{"compound": "Co25Ru4", "space_group": "I-43m, No. 217", "system": "dilute limit of V doping", "method": "r²SCAN", "E_sol(V) [eV]": -0.77, "ΔH_sol(V) at saturation [eV]": 0.01, "V impurity relaxation volume Ω_rel [Å^3]": 1.5}
{"compound": "alpha-Ta5Si3", "system": "dilute limit of V doping", "method": "r²SCAN", "E_sol(V) [eV]": -1.07, "ΔH_sol(V) at saturation [eV]": 0.26, "V impurity relaxation volume Ω_rel [Å^3]": -5.0}